DFT results

According to r2SCAN-D4//ωB97X-D3(BJ), the loss of Cl⁻ from ZrCl₃(NCO) on gas-phase electron attachment to leave neutral ZrCl₂(NCO) (remark: not checked against measurements) has a thermochemical onset at 0 K of 1.42 eV.
According to ωB97M-V//ωB97X-D3(BJ), the gas-phase ion-pair formation e⁻ + Sn(O2CH) → Sn⁺ + O2CH⁻ + e⁻ (remark: not checked against measurements) has a thermochemical onset at 0 K of 7.69 eV.
According to ωB97M-V//ωB97X-D3(BJ), the reaction InCl₃(OH₂)(g) + e⁻ → InCl₃⁻(g) + H₂O⁺(g) + e⁻ (remark: not checked against measurements) has a thermochemical onset at 0 K of 10.86 eV.
According to ωB97M-V//ωB97X-D3(BJ), the gas-phase dissociative ionization e⁻ + i-C3F7OCH3 → (CF3)2CFOCH2⁺ + H + 2 e⁻ (parent molecule: heptafluoroisopropyl methyl ether) has a thermochemical onset at 0 K of 12.13 eV.
According to CCSD(T)//ωB97X-D3(BJ), the gas-phase dissociative ionization e⁻ + GaMe2(AsH3) → GaMe2⁺ + AsH3 + 2 e⁻ (remark: not checked against measurements) has a thermochemical onset at 0 K of 6.16 eV.
According to ωB97M-V//ωB97X-D3(BJ), the gas-phase dissociative electron attachment e⁻ + AlMe2(SiH3) → AlMe(SiH3) + CH3⁻ (remark: not checked against measurements) has a thermochemical onset at 0 K of 3.48 eV.
At the B2GP-PLYP-D3(BJ)//ωB97X-D3(BJ) level, the gas-phase dissociative ionization e⁻ + MgH(NMe2) → MgH + NMe2⁺ + 2 e⁻ (remark: not checked against measurements; a ground state's spin is unsure; the ion is taken intact, though it has a lower isomer) shows a thermochemical onset at 0 K of 11.74 eV.
According to B2GP-PLYP-D3(BJ)//ωB97X-D3(BJ), the gas-phase ion-pair formation e⁻ + AuMe(C2H4) → AuMe⁻ + C2H4⁺ + e⁻ (remark: not checked against measurements) has a thermochemical onset at 0 K of 10.95 eV.
According to B2GP-PLYP-D3(BJ)//ωB97X-D3(BJ), the gas-phase dissociative ionization e⁻ + CH2(SiMe3)2 → (CH3)3SiCH2Si(CH2)(CH3)2⁺ (rearranged) + H + 2 e⁻ (parent molecule: bis(trimethylsilyl)methane) (remark: not checked against measurements) has a thermochemical onset at 0 K of 10.03 eV.
According to ωB97M-V//ωB97X-D3(BJ), the gas-phase ion-pair formation e⁻ + Et2S → CH3CHSCH2CH3⁺ + H⁻ + e⁻ (parent molecule: diethyl sulfide) (remark: not checked against measurements) has a thermochemical onset at 0 K of 9.42 eV.
At the CCSD(T)//ωB97X-D3(BJ) level, the gas-phase dissociative electron attachment e⁻ + Si(nPr)F2 → SiF2⁻ + nPr (remark: not checked against measurements) shows a thermochemical onset at 0 K of 1.36 eV.
At the B2GP-PLYP-D3(BJ)//ωB97X-D3(BJ) level, the gas-phase dissociative electron attachment e⁻ + SiHCl2I → SiHCl2 + I⁻ (remark: not checked against measurements) shows a thermochemical onset at 0 K of 0.21 eV.
At the B2GP-PLYP-D3(BJ)//ωB97X-D3(BJ) level, the gas-phase ion-pair formation e⁻ + HNsBu2 → CH3CH2CH(CH3)NHC(CH3)CH2CH3⁺ + H⁻ + e⁻ (parent molecule: di-sec-butylamine) (remark: not checked against measurements) shows a thermochemical onset at 0 K of 7.81 eV.
At the r2SCAN-D4//ωB97X-D3(BJ) level, the reaction BCl(PH₃)(g) + e⁻ → BCl⁻(g) + PH₃⁺(g) + e⁻ (remark: not checked against measurements; a ground state's spin is unsure; the neutral has a lower form) shows a thermochemical onset at 0 K of 9.57 eV.
According to CCSD(T)//ωB97X-D3(BJ), the loss of I⁻ from ReI₄ on gas-phase electron attachment to leave neutral ReI₃ (remark: not checked against measurements) has a thermochemical onset at 0 K of -0.88 eV.
At the r2SCAN-D4//ωB97X-D3(BJ) level, O₂CH⁻ formation from ZnCl(O₂CH) by gas-phase DEA with loss of neutral ZnCl (remark: not checked against measurements) shows a thermochemical onset at 0 K of 0.90 eV.
According to CCSD(T)//ωB97X-D3(BJ), the gas-phase dissociative electron attachment e⁻ + SiH3(CH2Ph) → SiH2(CH2Ph) + H⁻ (remark: not checked against measurements) has a thermochemical onset at 0 K of 3.20 eV.
At the B2GP-PLYP-D3(BJ)//ωB97X-D3(BJ) level, the gas-phase dissociative ionization e⁻ + InEtCl → InEt⁺ + Cl + 2 e⁻ (remark: not checked against measurements) shows a thermochemical onset at 0 K of 9.72 eV.
According to ωB97M-V//ωB97X-D3(BJ), the gas-phase ion-pair formation e⁻ + HfBr(NMe2)3 → Hf(NMe2)3⁺ + Br⁻ + e⁻ (remark: not checked against measurements) has a thermochemical onset at 0 K of 7.02 eV.
According to CCSD(T)//ωB97X-D3(BJ), Ge(OH)₃⁺ formation from gas-phase GeCl(OH)₃ (e⁻ + GeCl(OH)₃ → Ge(OH)₃⁺ + Cl + 2e⁻) (remark: not checked against measurements) has a thermochemical onset at 0 K of 11.80 eV.
According to r2SCAN-D4//ωB97X-D3(BJ), the gas-phase dissociative ionization e⁻ + GaMe2(CH2tBu) → GaMe2⁺ + CH2tBu + 2 e⁻ (remark: not checked against measurements) has a thermochemical onset at 0 K of 8.85 eV.
According to r2SCAN-D4//ωB97X-D3(BJ), the gas-phase dissociative ionization e⁻ + n-C3F7OCF=CF2 → CF2OCFCF2 + C2F5⁺ + 2 e⁻ (parent molecule: perfluoro(propyl vinyl ether)) has a thermochemical onset at 0 K of 12.84 eV.
At the B2GP-PLYP-D3(BJ)//ωB97X-D3(BJ) level, the capture of a free electron by vapor-phase ZnH(NiPr₂) with dissociation to ZnH⁻ + NiPr₂ (remark: not checked against measurements) shows a thermochemical onset at 0 K of 2.44 eV.
At the PBE0-D3(BJ)//ωB97X-D3(BJ) level, the gas-phase dissociative ionization e⁻ + InMe2(nBu) → InMe2⁺ + nBu + 2 e⁻ (remark: not checked against measurements) shows a thermochemical onset at 0 K of 8.23 eV.